First-principles data

Crystal & Case & Method & Remark & Result \\
\hline
Sn in place of one Si atom in the top plane of the Si-terminated MnP-type RhSi(011) surface & b < a < c setting & BEEF-vdW on rescaled rev-vdW-DF2 geometries & the same calculation in rev-vdW-DF2 missed its lab check on pure metals & impurity formation energy E_form for Sn in place of Si, relative to the elemental solids α-Sn and Si 0.16 eV; impurity segregation energy, E(this site) − E(same site type 4.2 Å deep) -1.46 eV \\
S in place of one Ir atom 4.4 Å below the Ir(111) surface & - & r2SCAN+rVV10 on rescaled rev-vdW-DF2 geometries & the same calculation in rev-vdW-DF2 missed its lab check on pure metals & S_Ir defect formation energy with chemical potentials from gas-phase H2S minus H2 for S and the elemental solid for Ir 2.64 eV \\
Si/Ti-terminated (131) surface of C54-structured TiSi2 containing one Ge-on-Si point defect at a depth of 2.8 Å & indexed with a < b < c & BEEF-vdW on rescaled rev-vdW-DF2 geometries & the same calculation in rev-vdW-DF2 missed its lab check on pure metals & formation energy of substitutional Ge on the Si site (referenced to the elemental solids) 0.44 eV; impurity segregation energy, E(this site) − E(same site type 4.6 Å deep) 0.06 eV \\
single F-for-Ti substitution 0.4 Å under the mixed Si–Ti termination of TiSi(210) & axes b < c < a, F relaxes off the site & r2SCAN+rVV10 on rescaled rev-vdW-DF2 geometries & the same calculation in rev-vdW-DF2 missed its lab check on pure metals & substitutional formation energy E_f (μ_F from gaseous HF minus 1/2 H2, μ_Ti from bulk solid Ti) 1.21 eV; impurity segregation energy, E(this site) − E(same site type 5.1 Å deep) -2.93 eV \\
one O dopant at a first-layer Cu lattice site of the Cu(110) slab & optimized geometry has O off its nominal site & RPBE on rescaled rev-vdW-DF2 geometries & the same calculation in rev-vdW-DF2 missed its lab check on pure metals; metastable, as the impurity lies lower away from the site & O_Cu defect formation energy with chemical potentials from gas-phase H2O minus H2 for O and the elemental solid for Cu 1.49 eV; impurity segregation energy, E(this site) − E(same site type 3.7 Å deep) -1.39 eV \\
single fluorine solute atom on a substitutional site 2.2 Å below the (110) surface of niobium & optimized geometry has F off its nominal site & RPBE on rescaled rev-vdW-DF2 geometries & the same calculation in rev-vdW-DF2 missed its lab check on pure metals & substitutional formation energy E_f (μ_F from gaseous HF minus 1/2 H2, μ_Nb from bulk solid Nb) 2.37 eV; impurity segregation energy, E(this site) − E(same site type 4.6 Å deep) 0.20 eV \\
Ta_Ni substitutional defect 4.4 Å beneath the Ni-terminated (100) surface of δ-Ni2Si & b < a < c setting & rev-vdW-DF2 & this method missed its lab check on pure metals; the clean slab may be magnetic; run without spin, though it may be magnetic & substitution energy of Ta for Ni relative to solid Ta and ferromagnetic bulk Ni 1.02 eV \\
single Ti-for-Si substitution 2.5 Å under the mixed Ni–Si termination of NiSi(111) & b < a < c setting & rev-vdW-DF2 & this method missed its lab check on pure metals & formation energy of substitutional Ti on the Si site (referenced to the elemental solids) 0.34 eV; impurity segregation energy, E(this site) − E(same site type 4.9 Å deep) -0.20 eV \\
N-substituted NiSi2(111) (Si-terminated, one Si → N, site depth 4.6 Å) & optimized geometry has N off its nominal site & r2SCAN+rVV10 on rescaled rev-vdW-DF2 geometries & the same calculation in rev-vdW-DF2 missed its lab check on pure metals & substitution energy E_sub with NH3 gas minus 3/2 H2 as the N reservoir and solid Si as the Si reservoir 3.33 eV \\
N_Mo defect 1.7 Å beneath the Si-terminated hexagonal MoSi2(10-11) surface & optimized geometry has N off its nominal site & r2SCAN+rVV10 on rescaled rev-vdW-DF2 geometries & the same calculation in rev-vdW-DF2 missed its lab check on pure metals; metastable, as a structure with a displaced host atom lies lower & substitution energy E_sub with NH3 gas minus 3/2 H2 as the N reservoir and solid Mo as the Mo reservoir 2.72 eV; impurity segregation energy, E(this site) − E(same site type 4.6 Å deep) -1.99 eV \\
substitutional iodine impurity on a host site 0.7 Å below the stepped (211) face of rhodium & optimized geometry has I off its nominal site & r2SCAN+rVV10 on rescaled rev-vdW-DF2 geometries & the same calculation in rev-vdW-DF2 missed its lab check on pure metals; the slab may have a lower magnetic state; metastable, as the impurity lies lower away from the site & substitutional formation energy E_f (μ_I from gaseous HI minus 1/2 H2, μ_Rh from bulk solid Rh) -1.32 eV; impurity segregation energy, E(this site) − E(same site type 4.5 Å deep) -3.93 eV \\
Mo in place of one Nb atom 0.7 Å below the Si-terminated NbSi2(10-12) surface & - & rev-vdW-DF2 & this method missed its lab check on pure metals & formation energy of substitutional Mo on the Nb site (referenced to the elemental solids) 0.15 eV; impurity segregation energy, E(this site) − E(same site type 4.1 Å deep) -0.19 eV \\
S_Ta defect 0.8 Å beneath the Si-terminated (10-12) surface of TaSi2 & optimized geometry has S off its nominal site & BEEF-vdW on rescaled rev-vdW-DF2 geometries & the same calculation in rev-vdW-DF2 missed its lab check on pure metals; metastable, as the impurity lies lower away from the site & S_Ta defect formation energy with chemical potentials from gas-phase H2S minus H2 for S and the elemental solid for Ta 1.23 eV; impurity segregation energy, E(this site) − E(same site type 4.2 Å deep) -3.06 eV \\
O_Cu defect 3.5 Å beneath the Al-terminated (001) surface of θ-CuAl2 & optimized geometry has O off its nominal site & BEEF-vdW on rescaled rev-vdW-DF2 geometries & the same calculation in rev-vdW-DF2 missed its lab check on pure metals; metastable, as the impurity lies lower away from the site & O_Cu defect formation energy with chemical potentials from gas-phase H2O minus H2 for O and the elemental solid for Cu 0.28 eV \\
single P-for-Ir substitution 2.3 Å under the mixed Al–Ir termination of IrAl(110) & optimized geometry has P off its nominal site & rev-vdW-DF2 & this method missed its lab check on pure metals & substitution energy E_sub with PH3 gas minus 3/2 H2 as the P reservoir and solid Ir as the Ir reservoir 1.90 eV; impurity segregation energy, E(this site) − E(same site type 4.4 Å deep) -0.98 eV \\
substitutional As at a lattice site 1.9 Å below the ferromagnetic Co(0001) surface & - & r2SCAN+rVV10 on rescaled rev-vdW-DF2 geometries & the same calculation in rev-vdW-DF2 missed its lab check on pure metals & As-for-Co substitutional energy with μ(As) = E(AsH3, gas) − (3/2)E(H2, gas) and μ(Co) = E(FM bulk Co) per atom -0.24 eV; impurity segregation energy, E(this site) − E(same site type 4.0 Å deep) 0.28 eV \\